Simulation summary

Task: estimate the RPBE//rev-vdW-DF2 result for CH₃Cl* → CH₃* + Cl* over the clean Al-terminated D023-ZrAl₃(110) surface (remark: not checked against measurements).
Answer: reaction energy (each species adsorbed separately) -1.95 eV

Task: estimate the r²SCAN+rVV10//rev-vdW-DF2 result for the reaction Pt(Cp)* + O* → Pt* + cyclo[CH(O)CHCHCHCH]* on Pt(111) (remark: this method puts whole depositions too far uphill).
Answer: reaction energy (each species adsorbed separately) 0.17 eV

Q: What does rev-vdW-DF2 give for the decomposition of CH₃CH₂I* into CH₃CHI* and H* over Rh(111) with MeCp preadsorbed at 1.9 × 10¹⁴ cm⁻² (supercell area of 1.57 nm²) (remark: not checked against measurements; an adsorbed state may be short-lived)?
A: The reaction energy (each species adsorbed separately) is 0.55 eV.

Task: estimate the RPBE//rev-vdW-DF2 result for SiI₃OCH(CH₃)₂* dissociation to SiI₂OCH(CH₃)₂* and I* on C54-phase TiSi₂(131) with mixed Si/Ti termination (indexed with a < b < c) (remark: not checked against measurements; an adsorbate has partly split).
Answer: reaction energy (each species adsorbed separately) -1.38 eV

Task: estimate the RPBE//rev-vdW-DF2 result for the reaction AlF2* → AlF* + F* on Al-terminated Ni2Al3(10-11) (remark: this method puts whole depositions too far uphill).
Answer: reaction energy (each species adsorbed separately) -0.39 eV

Q: What does RPBE//r²SCAN+rVV10 give for the etch step (*NH)(*O)2SiF + HF(g) + NH3(g) → (*O)2SiF2···*NH2 + NH3(g) (HF adding across the Si-N back bond, with NH3 as the proton's relay; NH in place of one of the site's O neighbours) on hydroxylated (101) surface of α-cristobalite SiO₂ with 4.9 single silanol groups nm⁻² (1.63 nm² supercell) (remark: not checked against measurements)?
A: The reaction energy (from the separated reactants to the separated products) is 0.01 eV, the reaction energy (from the separated reactants to the adsorbed products, before desorption) is -0.21 eV and the desorption energy of the gaseous product is 0.22 eV.

Q: What does optB88-vdW//rev-vdW-DF2 give for cleavage of fluorine from surface-bound AlHF, with AlH and F both staying adsorbed, on NiAl(100) terminated by aluminum (remark: this method puts whole depositions too far uphill)?
A: The reaction energy (each species adsorbed separately) is -0.34 eV.

Q: What does rev-vdW-DF2 give for the reaction Hf(CH3)2* + H* → Hf(CH3)* + CH4* on Hf/N-terminated HfN(100) (remark: this method puts whole depositions too far uphill)?
A: The reaction energy (each species adsorbed separately) is 1.09 eV.

Q: What does RPBE//rev-vdW-DF2 give for CH₃CH(CH₃)NC(CH₂)NC(CH₂)CH₃* → CH₃C(CH₂)NC(CH₂)NC(CH₃)CH₃* + H*, Al/Cu-terminated η2-CuAl(001), axes b < c < a (remark: not checked against measurements)?
A: The reaction energy (each species adsorbed separately) is 0.74 eV.

Task: estimate the PBE0-D3(BJ) on r²SCAN+rVV10 geometries result for the reaction Si-Si + H2 → Si-H + H-Si of one molecule with one Si-Si bond in SiOₓ (amorphous, x = 1.5, cell formula Si₄₄O₆₆) (lowest identified by screening such bonds) (remark: the same calculation in r2SCAN+rVV10 missed its lab check on reaction energies; the glass is a bond-switching model).
Answer: reaction energy (from the free gas and the empty glass, negative if favourable) -0.81 eV